Si:In (Fd-3m, 3.12 at.% substitutional, N_In = 1.5×10²¹ cm⁻³), neutral dopants on a regular lattice, r2SCAN cell of the dopant-free crystal, SOC off by TASK on r2SCAN geometries (remark: the same calculation in HSE06 missed its lab check) -> Drude effective mass for an equal density of holes in the rigid bands of the undoped host 0.362 m₀, bare plasma frequency ω_p of the pristine host under rigid-band p-type doping to the same carrier density 2.43 eV
Cu (space group Fm-3m), Au on Cu's site by GGA-PBEsol (remark: this method missed its lab check) -> V_rel 6.6 Å3, dE_f/dε for biaxial strain in the (111) plane, tension positive -89 meV/%, formation energy change per unit tensile strain under [100] uniaxial stress -12 meV/%
free pair of neutral carbon and mercury atoms, head-on approach along the lowest potential curve found, at the stated c.m. energy by scalar-relativistic Hartree-Fock (remark: not checked against measurements) -> distance of closest approach r_0 at E = 1000 eV 0.4574 Å, distance of closest approach r_0 at E = 3000 eV 0.3031 Å
Al2O3 on In-terminated InP(001), Al atom (bonded to 6 O at 1.84 to 2.00 Å; 2.1 Å into the amorphous Al2O3 from the interface) in a stack by HSE06 ΔSCF (remark: atoms' shifts narrowly missed their lab check; one small model of the interface; the frozen core made Al's shifts 12% off in test molecules) -> Al 2p core-level shift with respect to the mean binding energy in the a-Al2O3 interior -0.02 eV
atomic silicon adsorbed as a layer on Pt(111), in-plane cell area 1.29 nm² by rev-vdW-DF2 (remark: the surface itself rearranges) -> work function of the adsorbate-covered surface at 11.7 per nm² 4.74 eV, q_Bader per adsorbate (average, 11.7 nm⁻²) 0.63 e, work function of the adsorbate-covered surface at 14.8 per nm² 4.55 eV, q_Bader per adsorbate (average, 14.8 nm⁻²) 0.49 e
an isolated pair of neutral H and Hf atoms, lowest electronic state found, spin-unrestricted by scalar-relativistic r2SCAN (remark: spin-contaminated, so the true ground state's may differ) -> number of unpaired electrons (n_α − n_β) at r = 0.07 Å 3, number of unpaired electrons (n_α − n_β) at r = 0.1 Å 3, number of unpaired electrons (n_α − n_β) at r = 0.125 Å 3, number of unpaired electrons (n_α − n_β) at r = 0.15 Å 3, number of unpaired electrons (n_α − n_β) at r = 0.25 Å 3, number of unpaired electrons (n_α − n_β) at r = 0.3 Å 3
adsorbed H2S on the hydroxylated (-111) surface of monoclinic HfO2, with 2.3 terminal and 2.3 bridging OH groups per nm², associative (non-dissociative) adsorption at 0.76 nm⁻² by RPA@PBEsol//r2SCAN+rVV10 (remark: not checked against measurements) -> adsorption energy, negative when adsorption is favourable -0.77 eV
perovskite SrHfO3, (001) film at +2% biaxial strain, space group Pnma, pseudocubic axes a ≤ b by DFT-LDA (remark: the same calculation in PBEsol on the r2SCAN+rVV10 structure missed its lab check) -> ε_∞ along a 4.48, b-axis optical permittivity 4.48, ε_∞ along c 4.42